First-principles data

(100) rutile stannic oxide surface (space group P42/mnm, #136), 9.5 Å film / HSE06@PBE / electron affinity χ 6.3 eV [measured: SnO2 (P42/mnm): electron affinity 4.9 eV]